DFT results

When the aqueous conversion of [Cd(NO3)(H2O)5]⁺ (distorted pentagonal bipyramidal, singlet, ligand bound by 2 O) to [Cd(NO3)(H2O)4]⁺ (octahedral, singlet, ligand bound by 2 O) (balanced by liquid water; ligand, in any protonation state: nitrate) is calculated with ωB97M-V/SMD//B3LYP-D4 with no outer waters (remark: not checked against measurements), the standard Gibbs energy change at 25 °C is 8.6 kJ/mol.